Within r²SCAN, a neutral Ga monovacancy (VGa) (site 2 of 2) in Ga<sub>2</sub>B<sub>3</sub>N<sub>5</sub> in #8 (30-atom cell, from the pure elements) is found to have a formation energy of 4.85 eV.
Sr<sub>8</sub>Ag intermetallic in #139 was studied in optB88-vdW, where its calculated band gap equals 0.00 eV.